PdAgNaCl6 (No. 102) was studied in r2SCAN shifted to the HSE06 gap, where its index of refraction at 589 nm for light polarized perpendicular to the c-axis equals 2.78 and its nc(589 nm) equals 2.89. SnTl3K3Br8 (No. 166) was studied in r2SCAN+rVV10, where its electron DOS mass mde equals 1.6 mₑ, its conduction band effective density of states Nc at room temperature equals 4.9e+19 cm^-3, its gap to the next-higher conduction band equals 0.25 eV, its hole effective mass mp* equals 4.9 mₑ, its mh* (DOS) equals 10 mₑ and its Nv at room temperature equals 8.5e+20 cm^-3. Within DFT (r2SCAN), SrCaZn2As3 (C2/m) is found to have a shortest Zn–As bond length of 2.50 Å, a shortest As–As bond length of 2.53 Å, a shortest Ca–As bond length of 2.98 Å and a shortest Sr–As bond length of 3.17 Å. Within DFT (r2SCAN), SrMg2Sn (P4/nmm) is found to have a computed electronic band gap Eg with SOC included of 0.00 eV. Cs2KU2O7 (Cmcm) was studied in r2SCAN+U, where its mean Bader effective charge QB of Cs equals 0.85 e, its mean Bader effective charge QB of K equals 0.86 e, its mean Bader effective charge QB of U equals 2.91 e and its mean Bader effective charge QB of O equals -1.20 e. SrMg2Ir2B (P4/mmm) was studied in DFT (r2SCAN) (remark: metallic, and in good metals electrons carry most of the heat), where its B/G ratio equals 1.49, its longitudinal acoustic velocity equals 4.71 km/s, its transverse speed of sound equals 2.80 km/s, its mean acoustic wave velocity equals 3.10 km/s, its characteristic Debye temperature Θ equals 348 K and its κL,min equals 0.82 W/mK. Within DFT (r2SCAN), Tc3Ca2O8 (No. 12) is found to have an effective electron mass at 3° to the c direction of 5.5 mₑ and a me* along b of 18 mₑ. Within DFT (r2SCAN), YbH2 (Fm-3m) is found to have a reflectance at a wavelength of 450 nm of 11 %, a reflectance at a wavelength of 550 nm of 6 %, a reflectance at a wavelength of 633 nm of 24 % and a reflectance at a wavelength of 650 nm of 29 %.